DFT results

Within HISS, MoMnAs (F$\bar{4}$3m) is found to have a calculated energy gap of 0.55 eV.